At the r2SCAN level, Na3YI2Br4 in P21/c shows a magnetic moment of 0.00 μB per atom. At the r2SCAN level, BiScO3 in Pnma shows a magnetic moment of 0.00 μB per atom. According to HSE06+D3, SrTaO2N in P212121 has a magnetic moment of 0.00 μB per atom. At the r2SCAN level, Sc3Cu5 in P4/mmm shows a magnetic moment of 0.00 μB per atom. At the B3LYP level, SrCaZr2O6 in R-3 shows a magnetic moment of 0.00 μB per atom. At the r2SCAN+rVV10 level, Ag2Te in P212121 shows a magnetic moment of 0.00 μB per atom. At the r2SCAN+rVV10 level, TeO2 in Ia-3 shows a magnetic moment of 0.00 μB per atom. At the r2SCAN level, NiCu7 in Fm-3m shows a magnetic moment of 0.00 μB per atom. According to r2SCAN, PrRu4As12 in Im-3 (remark: 4f moments left out) has a magnetic moment of 0.00 μB per atom. At the HSE06 level, Cs3K3Ge4O in P63mc shows a magnetic moment of 0.00 μB per atom. According to r2SCAN+rVV10, GeO(OH)2 in P21 has a magnetic moment of 0.00 μB per atom. At the r2SCAN level, Sr2DySbO6 in P21/c (remark: 4f moments left out) shows a magnetic moment of 0.00 μB per atom. At the r2SCAN level, TaNi4Zn in F-43m shows a magnetic moment of 0.00 μB per atom. At the r2SCAN level, MgCdZn2Se4 in I-4 shows a magnetic moment of 0.00 μB per atom. At the HSEsol level, Mg7Cd7Zn13SnTe28 in C2 shows a magnetic moment of 0.00 μB per atom. At the r2SCAN+rVV10 level, Y4AlN3 in P63/mmc shows a magnetic moment of 0.00 μB per atom.